crystal & space group & case & method & result \\
\hline
Pd$_{12}$Hf$_2$TiSc & I4/mmm, No. 139 & uniaxially strained by -0.5% along [100] & DFT-HSE06 & near-Fermi-level density of states (DOS, window half-width ≈ 0.4 eV) 0.088 states/eV per atom \\
AlPd$_3$PtCo$_3$ & C2/c, No. 15 & - & BEEF-vdW & near-Fermi-level density of states (DOS, window half-width ≈ 0.4 eV) 1.072 states/eV per atom; electron spin polarization in an energy window around E$_F$ -67.50 %; maximum atom-resolved spin moment 1.724 Bohr magnetons \\
copper metagermanate & P2$_1$/c, No. 14 & ε$_{biax}$ = -1.5% in the (001) plane & DFT-r2SCAN & near-Fermi-level density of states (DOS, window half-width ≈ 0.4 eV) 0.433 states/eV per atom; elastic strain energy 3.868 meV atom⁻¹; average in-plane normal stress (+ tensile, − compressive) -3.944 GPa \\
W$_5$NbMo$_2$ & Cmmm, No. 65 & in the Ta$_2$NbW$_5$ lattice & r2SCAN+SOC & near-Fermi-level density of states (DOS, window half-width ≈ 0.4 eV) 0.428 states/eV per atom \\